DFT results

Task: estimate the r2SCAN result for monoclinic LiAgSc$_2$Se$_4$ [P2/m].
Answer: formation energy -1.5 eV per atom

Task: estimate the r2SCAN result for orthorhombic MgRuGe$_2$ [Cmcm].
Answer: real part of the dielectric constant at a wavelength of 633 nm 13 and imaginary part of the dielectric constant at a wavelength of 633 nm 18

Q: What does r2SCAN+rVV10 give for rhombohedral NaAg$_2$Np$_3$S$_8$ [R3m]?
A: The cell volume per atom is 25 Å3/atom.

Q: What does r2SCAN shifted to the HSE06 gap give for orthorhombic Ba$_3$Al$_2$F$_{12}$ [Pnnm]?
A: The direct absorption edge (α = 1 μm⁻¹) is 9.50 eV, the computed absorption onset energy minus bandgap is 0.28 eV, the direct absorption edge (α = 10 μm⁻¹) is 10.47 eV, the α$_{direct}$ at λ = 589 nm is 0.00 per μm and the η$_{max}$ of an ideal 0.5 μm thick solar cell (direct transitions only) is 0.0 %.

Q: What does HSE06 give for orthorhombic NaVOF$_4$·H$_2$O [Pna2$_1$]?
A: The computed band-gap energy is 5.2 eV.

Q: What does r2SCAN+rVV10 give for orthorhombic Fr$_2$CuCrSe$_4$ [Fddd]?
A: The shortest Cr–Se bond length is 2.29 Å, the shortest Cu–Se bond length is 2.39 Å and the shortest Fr–Se bond length is 3.64 Å.

Task: estimate the r2SCAN result for tetragonal Ta$_8$Ni [I4/mmm].
Answer: elastic modulus c$_{11}$ 299 GPa, elastic modulus c$_{12}$ 156 GPa, elastic modulus c$_{13}$ 161 GPa, elastic modulus c$_{33}$ 284 GPa, elastic modulus c$_{44}$ 74.1 GPa and elastic modulus c$_{66}$ 80.0 GPa

Q: What does r2SCAN give for monoclinic Na$_3$Mg$_2$NpS$_6$ [C2/m]?
A: The effective hole mass parallel to a is 2.6 m0 and the hole effective mass along b is 20 m0.